Simulation summary

Formula  Space group  System  Method  Remark  Result
bare monoclinic HfO2(-111)  -  ordered monolayer of the phosphonic acid C2H7O3P (R-PO(OH)2 → RPO3H* + H*, R = ethyl, H* on a surface anion), 2.29 molecules per nm², 1 per cell  BEEF-vdW on rev-vdW-DF2 geometries  this kind of calculation missed its lab check; such changes were mostly too negative; protons moved, so the layer isn't quite the equation's product  Φ_coated − Φ_uncoated (step in E_vac at zero band bending) -1.29 eV
pristine Mo(110)  -  reaction C4H10N* → C4H9N + H* at a full inhibitor layer of butylamine (bound by BuNH2 → C4H10N* + ½ H2; 5.9 per nm²), 1.54 nm² cell  transition-state theory on optB88-vdW//r²SCAN+rVV10  r2SCAN+rVV10 missed its lab check on layers' densities and losses  Arrhenius activation energy for product desorption into the gas phase at 250 °C 2.00 eV; log10 k_des (k_des in s⁻¹) for the gaseous product at 250 °C 0.1
gaseous W(CO)2  -  name: dicarbonyltungsten  r²SCAN-D4//ωB97X-D3(BJ)  not checked against measurements  vertical IP 7.68 eV; vertical electron affinity 1.58 eV; electron affinity (adiabatic) 1.65 eV; vertical electron detachment energy of the anion 1.66 eV
SiH4 adsorbed on a bare anatase TiO2(001) slab  -  coverage 0.78 per nm², intact  rev-vdW-DF2//r²SCAN+rVV10  not checked against measurements; the real surface's reconstruction is left out; at best metastable, as a reacted form is lower in r2SCAN+rVV10  E_slab+ads − E_slab − E_ads,free -0.92 eV
BCl2 adsorbed on Co(0001)  -  -  RPBE//rev-vdW-DF2  the same calculation in rev-vdW-DF2 missed its lab check  formation energy taking HCl(g), BH3(g) and H2(g) as reference states -1.62 eV
amorphous InGaZnO4 (cooled at 3 K/ps)  -  O atom (bonded to 3 In and 1 Ga; 3.86 Å from the defect) at an O vacancy holding one H (charge +1; as H on metal; the missing O was bonded to 2 In and 1 Ga; nearest metals Ga at 1.8 Å, In at 2.0 Å, In at 2.4 Å, Zn at 3.2 Å and Zn at 3.3 Å)  DFT-r2SCAN  such values missed their lab check; a learned potential made the glass  ¹⁷O C_Q -2.59 MHz; EFG asymmetry parameter η 0.27
(0001) surface of β-Si3N4 covered by 6.0 NH2 and 6.0 NH per nm²  -  reaction N-SiH2(NEt2)* + H → N-SiH2* + HNEt2 (ligand's removal by a hydrogen atom; following N-H* + SiH2(NEt2)2 → N-SiH2(NEt2)* + HNEt2; the grafted Si is bonded to one NH of the surface), 1.50 nm² cell  HSE06-D3(BJ)//r²SCAN+rVV10 with a CCSD(T) cluster correction  not checked against measurements  adsorption energy before reaction (negative if bound) 0.01 eV; E(separated products) − E(separated reactants) 0.03 eV
reaction Ru(chd)(CO)2* → Ru(chd)(CO)* + CO* on Ru(10-11)  -  chd: 1,3-cyclohexadiene  harmonic transition-state theory on RPBE//rev-vdW-DF2  no saddle was found on the path  log10(k1/s⁻¹), forward step, T = 200 °C 12.6; log10(k1/s⁻¹), forward step, T = 300 °C 13.0; log10(k1/s⁻¹), forward step, T = 400 °C 13.1; log10 of the reverse rate coefficient in s⁻¹ per surface site at 300 °C, for unit coverages of the reacting species 9.5
α-Al2O3  R-3c, #167  aluminum-site potassium, charge -2, K relaxed off the site  DFT-HSE06  -  length of each of the 3 shortest K–O contacts, counting neighbors of K and of its unrelaxed position 2.14 Å; longitudinal force constant between K and each of the 3 nearest O atoms neighboring it or its starting site 12.6 eV/Å²; d(K–O) for the 4th–6th nearest O atoms among those neighbouring K or its original site 2.47 Å; K–O stretching force constant for the 4th to 6th nearest O among the neighbors of K and of its initial site 2.7 eV/Å²
pristine Si(100) in the p(2×2) asymmetric-dimer structure  -  one impact of a neutral 25 eV Ar atom, incident along the normal, on a line that passes 1.79 Å from Si at the top and 0.84 Å from Si 1.4 Å below the top, slab at 0 K, depths below the host's highest atom, negative above it  r²SCAN molecular dynamics  one trajectory, not a mean  kinetic energy carried by the projectile 1.2 fs into the trajectory 24.99 eV; kinetic energy carried by the projectile 7.1 fs into the trajectory 24.89 eV; kinetic energy carried by the projectile 13 fs into the trajectory 24.44 eV; kinetic energy carried by the projectile 19.1 fs into the trajectory 23.07 eV; kinetic energy carried by the projectile 25.4 fs into the trajectory 20.19 eV; kinetic energy carried by the projectile 32.3 fs into the trajectory 15.92 eV
PtSiTi  Pnma, #62  r2SCAN structure, axes b < a < c  PBEsol + Boltzmann transport with a constant mean free path  the same calculation in r2SCAN missed its lab check; a component's sign depends on the scattering that is assumed  ordinary Hall effect (OHE) coefficient in a weak a-axis magnetic field at 295 K (negative for electrons) 6.19 ×10⁻¹⁰ m³/C; ordinary Hall coefficient R0 at 295 K in a weak field parallel to b (negative for electron-like carriers) 73.8 ×10⁻¹⁰ m³/C; low-field ordinary Hall coefficient RH at 295 K for B ∥ c 40.8 ×10⁻¹⁰ m³/C; orientationally averaged weak-field ordinary Hall coefficient at 295 K 40.2 ×10⁻¹⁰ m³/C
α-quartz O2Si  -  silicon-site scandium, charge +1, spin 1, about C1 symmetry, nucleus: O with 1 Si at 1.66 Å, with the most spin  DFT-HSE06  a lower, rearranged state exists  isotropic part of the ¹⁷O hyperfine tensor -24.6 MHz; axial component of the ¹⁷O hyperfine tensor, (A∥ − A_iso)/2 -67.0 MHz; CQ(¹⁷O) -15.4 MHz; EFG asymmetry parameter η 0.51; integrated spin magnetization in the atom's Voronoi volume 0.952 electrons; s-projected spin magnetization within the atom's PAW sphere 0.013 electrons
polar Pca2₁ Hf0.5Zr0.5O2 containing Dy on 18.8% of cation sites together with compensating O-site vacancies on 4.69% of O sites  -  stress-free, one quasi-random Hf13Zr13Dy6O61 cell, single domain, axis 1 the long one and 3 along the polarization as counted from fluorite  r²SCAN+rVV10  not checked against measurements; the polar phase is strongly distorted; a more distorted form of the stress-free polar phase is lower  C11 311 GPa; C22 384 GPa; C33 366 GPa; C23 133 GPa; C13 99 GPa; C12 134 GPa
gas-phase reaction Bi(iPr)3 → BiH(iPr)2 + propene  -  -  transition-state theory on PBE0-D3(BJ)//ωB97M-V  not checked against measurements  log10 of the HPL rate constant k∞ in s⁻¹ at 200 °C -9.9; log10 of the HPL rate constant k∞ in s⁻¹ at 300 °C -5.8; log10 of the HPL rate constant k∞ in s⁻¹ at 400 °C -2.9
an O vacancy with 2 Al in place of Hf and Zr beside it near the interface of orthorhombic Hf0.5Zr0.5O2(100) on amorphous SiO2  -  0.3 Å into the orthorhombic Hf0.5Zr0.5O2 from interface 1  DFT-HSE06  one site in one model; shallow levels aren't counted  lowest-energy charge state with the Fermi level at the valence-band maximum of orthorhombic Hf0.5Zr0.5O2 2 e; thermodynamically stable charge state at EF = E_CBM of orthorhombic Hf0.5Zr0.5O2 -2 e
TMSDMA on the clean Cu(111) surface  -  coverage 1.14 per nm², intact  r²SCAN+rVV10  -  adsorbate net charge from Bader analysis 0.00 e; ΔΦ_ads -1.37 eV